First-principles data

Cs3 F16 O2 P3 (space group #2) was studied in r2SCAN+rVV10, where its E_form equals -2.85 eV atom⁻¹.

Hg1 I2 Te2 Zn2 (space group #115) (carriers: both) was studied in hybrid DFT (HSE06), where its effective mass m* of electrons along the axis of smallest mass from the HSE06 hybrid functional equals 0.17 mₑ, its HSE06 conduction-band effective mass in the heavy-mass direction equals 0.19 mₑ, its density of states effective mass for electrons m_de with the HSE06 hybrid functional equals 0.17 mₑ, its assured electron DOS mass m_de calculated with the HSE06 hybrid functional equals 0.17 mₑ, its electron complexity factor (HSE06) equals 0.9 and its assured n-type complexity factor calculated with the HSE06 hybrid functional equals 0.9.

Al2 Mo2 Nb3 Tc1 (space group #5) was studied in DFT (r2SCAN), where its mean interband contribution to Im ε between 800 and 2500 nm equals 61.0, its average 700–1350 nm optical absorption per particle volume for a small spherical nanoparticle in water equals 3.9 μm² per μm³ and its average 400–700 nm optical absorption per particle volume for a small spherical nanoparticle in water equals 9.7 μm² per μm³.

Within DFT (r2SCAN), Au1 B1 Pt2 Sr1 (space group #99) is found to have a rigidity modulus of 54 GPa and a Young's modulus of 143 GPa.

Within r2SCAN+rVV10, Ag2Sn2Te3 (space group R-3m) is found to have a magnetization M of 0.00 Bohr magnetons per atom.

Within DFT (r2SCAN), rutile chromium dioxide is found to have an ω_p,mid/ω_p,max (principal values) of 1, a planar-surface α_s of 68 %, a visible light transmission (VLT) at 10 nm film thickness of 76 %, a −ε′/ε″ (633 nm) of 0.00, a reflectivity at 633 nm of 14 % and a difference in reflectivity between polarization directions at a wavelength of 633 nm of 11 points.

stannite Cu2HgSiTe4 (space group I-42m) (temperature: 600, bands: hse06, carriers: electrons, doping: 19) was studied in AMSET without the carriers' screening of phonons (r2SCAN's bands fitted to HSE06's, with spin-orbit coupling), where its fraction of electron scattering due to polar phonons in the pure crystal at 600 K equals 85 %, its polar optical phonon scattering rate of electrons in the pure crystal at 600 K equals 34.1 per ps, its electron conductivity σ_n at 600 K (10¹⁹ electrons/cm³, AMSET) equals 295 S/cm and its thermoelectric power from AMSET for 10¹⁹ electrons/cm³ at 600 K equals -257 μV K⁻¹.

As1 B3 Se2 (space group #164) was studied in hybrid DFT (HSE06), where its theoretical smallest valence-to-conduction band separation at the same k-point equals 2.14 eV.